When F atom transfer from adsorbed PF2 to the Si-terminated Mo5Si3(110) surface, leaving PF* is calculated with rev-vdW-DF2 (remark: this method missed its lab check), the forward barrier Ea,fwd, referenced to the adsorbed reactant is 0.81 eV. When the reaction CH3OH* → CH3O* + H* on Ru(0001) precovered with 2.9 TMM per nm² (1.02 nm² cell, tmm: trimethylenemethane) is calculated with r²SCAN+rVV10//rev-vdW-DF2 (remark: the same calculation in rev-vdW-DF2 missed its lab check on clean surfaces' barriers), the forward barrier Ea,fwd, referenced to the adsorbed reactant is 0.72 eV, the reverse activation energy relative to the separately adsorbed products is 1.44 eV and the ETS − E(gas-phase reactant) is 0.42 eV. We ran r²SCAN+rVV10//rev-vdW-DF2 on the H-transfer step from adsorbed CHCHCCH to the Ir(100) surface, CHCHCCH* → CHCCHC* + H* (remark: the same calculation in rev-vdW-DF2 missed its lab check) and found that its forward barrier Ea,fwd, referenced to the adsorbed reactant is 0.83 eV. We ran optB88-vdW//rev-vdW-DF2 on the reaction Rh(acac)3* → Rh(CH3C(O)CHC(CH2)O)(acac)2* + H* on Rh(100) (acac: acetylacetonate) (remark: the same calculation in rev-vdW-DF2 missed its lab check) and found that its forward barrier Ea,fwd, referenced to the adsorbed reactant is 0.46 eV and its ETS − E(gas-phase reactant) is -2.46 eV. When the reaction Al(N(CH3)2)(EtCp)* → Al(EtCp)* + N(CH3)2* on Al/Ru-terminated RuAl(110) is calculated with rev-vdW-DF2 (remark: this method missed its lab check; an adsorbate's ring lies on the surface, and has nearly left its metal), the forward barrier Ea,fwd, referenced to the adsorbed reactant is 0.96 eV. We ran r²SCAN+rVV10//rev-vdW-DF2 on the reaction SiH3Cl* → SiH2Cl* + H* on Co/Si-terminated CoSi(100) precovered with 0.6 iPr-dad per nm² (1.56 nm² cell, iPr-dad: 1,4-diisopropyl-1,4-diazabutadiene) (remark: the same calculation in rev-vdW-DF2 missed its lab check on clean surfaces' barriers; it may split as it lands; the slab's lower magnetic state isn't used) and found that its forward barrier Ea,fwd, referenced to the adsorbed reactant is 0.36 eV. When Cl loss from SiCl2N(CH3)2* to give SiClN(CH3)2* and Cl* on the Si-terminated (210) facet of HfSi (axis convention b < c < a) is calculated with RPBE//rev-vdW-DF2, the forward barrier Ea,fwd, referenced to the adsorbed reactant is 0.00 eV. When surface reaction Al(C2H5)3Cl* → Al(C2H5)2Cl* + C2H5* over Al-terminated D0_23-ZrAl3(110) is calculated with RPBE//rev-vdW-DF2, the forward barrier Ea,fwd, referenced to the adsorbed reactant is 0.51 eV. When SiCl2OC(CH3)(CHC(CH3)(O))* → acac* + SiCl2* on Co/Si-terminated CoSi2(110) (acac: acetylacetonate) is calculated with RPBE//rev-vdW-DF2, the forward barrier Ea,fwd, referenced to the adsorbed reactant is 0.30 eV. When the reaction Pt(CH3)2(CO)2* → Pt(CH3)2(CO)* + CO* on Si-terminated PtSi(011) (axes b < a < c) precovered with 3.8 CH3 per nm² (1.58 nm² of surface per periodic cell) is calculated with RPBE//rev-vdW-DF2 (remark: the reactant is unbound in this method, so this means little), the forward barrier Ea,fwd, referenced to the adsorbed reactant is 0.11 eV. When the reaction cyclo[C(CH3)(NCH3)N(CH3)SiH]* → SiHN(C(CH3)(NCH3))(CH3)* on Ni/Si-terminated NiSi(010) (axes b < a < c) is calculated with optB88-vdW//rev-vdW-DF2 (remark: the same calculation in rev-vdW-DF2 missed its lab check), the forward barrier Ea,fwd, referenced to the adsorbed reactant is 0.15 eV. When CHNH2* dissociation into NH2* + CH* on ScSi(010) with a mixed Sc/Si termination (c < a < b) is calculated with RPBE//rev-vdW-DF2, the forward barrier Ea,fwd, referenced to the adsorbed reactant is 0.53 eV.